First-principles data

* a free film of θ (C2/m) Al2O3, with water at a chemical potential of -1.5 eV from a free molecule's energy at 0 K, from bulk and surface energies alone: r2SCAN on r2SCAN+rVV10 geometries (remark: the same calculation in r2SCAN+rVV10 missed its lab check) thickness below which it is more stable than the α (corundum, R-3c) phase (at that phase's density) 4.3 nm